| crystal | case | theory | remark | result |
|---|---|---|---|---|
| amorphous GeS2 | reaction Ge-S + HF → Ge-F + H-S of one molecule with one Ge-S bond, at one 2.26 Å bond picked as typical, with the attacked Ge bonded to 4 S, and the leaving S to 2 Ge at an angle of 82° to the bond | transition-state theory on r2SCAN+rVV10 | not checked against measurements; a learned potential made the glass; may be several orders of magnitude too high; no tunnelling or back reaction | log10 of the rate constant in s⁻¹ (once the molecule is beside the bond, 25 °C) -2.5; log10 of the rate per bond in s⁻¹ (in equilibrium with the gas at 1 bar, 25 °C) -9.9 |
| dissociative (e,2e) reaction of gas-phase ReI leading to I⁺ and atomic Re | - | CCSD(T)//ωB97X-D3(BJ) | not checked against measurements; includes a large, rough spin-orbit shift; a ground state's spin is unsure | thermochemical threshold energy at 0 K 12.15 eV |
| Si36O75H6 model of amorphous SiO2 with a 1:6 OH-to-Si ratio | one Xe atom, saddle-point configuration at one amorphous cell's Si12O12 ring bottleneck, nearest atom 2.36 Å from the center in the gas-free matrix, minimum penetrant–matrix distance Xe–O 2.89 Å | r2SCAN+rVV10 | the glass is a bond-switching model | harmonic wavenumber of the guest with the glass held still (highest mode) 140 cm-1; harmonic wavenumber of the guest with the glass held still (2nd highest mode) 100 cm-1 |
| gaseous W(NtBu)2(NMe2)2 | name: bis(tert-butylimido)bis(dimethylamido)tungsten (BTBMW) | ωB97X-D3(BJ) | - | Hirshfeld charge on the W atom 0.65 e; Hirshfeld charge on each tert-butylimido ligand -0.23 e; Hirshfeld charge on each dimethylamido ligand -0.10 e |